When tris(acetylacetonato)ruthenium adsorbed on a full inhibitor layer of (dimethylamino)trimethylsilane (bound by SiMe3(NMe2) + H* → SiC3H9* + C2H7N; 2.8 per nm²), less one molecule per cell, on amorphous SiO2 with 4.1×10¹⁴ OH/cm² (1.45 nm² periodic slab model) is calculated with HSE06-D3(BJ)//r²SCAN+rVV10 (remark: not checked against measurements; crowded by its periodic images; one patch of a glass that a learned potential made; the slab has a lower form), the molecular ΔE_ads (negative for binding) is -0.95 eV.

When HfCl4 adsorbed on a full inhibitor layer of bis(dimethylamino)dimethylsilane (bound by SiMe2(NMe2)2 → SiC6H17N2* + ½ H2; 1.9 per nm²) on clean Ru(0001) (1.57 nm² periodic slab model) is calculated with r²SCAN+rVV10 (remark: not checked against measurements), the molecular ΔE_ads (negative for binding) is -0.86 eV.

When tricarbonyl(cycloheptatriene)molybdenum adsorbed on β-Si3N4(0001) with 6.0 OH and 6.0 NH per nm² (1.50 nm² cell) is calculated with ωB97M-V//r²SCAN+rVV10 (remark: not checked against measurements; the slab has a lower form), the molecular ΔE_ads (negative for binding) is -0.87 eV.

When tetraisopropoxohafnium adsorbed on a full inhibitor layer of (dimethylamino)trimethylsilane (bound by SiMe3(NMe2) → SiC5H14N* + ½ H2; 2.0 per nm²) on bare W(110) (1.48 nm² cell) is calculated with optB88-vdW//r²SCAN+rVV10 (remark: not checked against measurements), the molecular ΔE_ads (negative for binding) is -1.09 eV.

We ran HSE06-D3(BJ)//r²SCAN+rVV10 on PH3 adsorbed on amorphous Al2O3 with 7.2×10¹⁴ OH/cm² (1.11 nm² periodic slab model) (remark: not checked against measurements; includes a surface proton's move; one patch of a glass that a learned potential made; the slab has a lower form) and found that its molecular ΔE_ads (negative for binding) is -0.59 eV.

When dimethylbis(methylcyclopentadienyl)hafnium adsorbed on amorphous HfO2 with 6.7×10¹⁴ OH/cm² (1.19 nm² periodic slab model) is calculated with r²SCAN+rVV10 (remark: not checked against measurements; crowded by its periodic images; one patch of a glass that a learned potential made), the molecular ΔE_ads (negative for binding) is -1.41 eV.